First-principles data

Q: What does r²SCAN+rVV10 give for ordered In0.5Al0.5P (Pna2_1)?
A: The formation energy per atom is -0.54 eV/atom.

Q: What does DFT-r2SCAN give for Na3ScO2(N3)2 (C2/m)?
A: The calculated band-gap energy is 3.83 eV.

Task: estimate the a test of r²SCAN+U's magnetic order (no splitting calculated) result for CoLaO3 (Imma).
Answer: HSE06 mean altermagnetic band splitting 0.000 eV

Task: estimate the DFT-r2SCAN result for InBa3O4Cl (P-43m).
Answer: average volume per atom 22.6 A^3/atom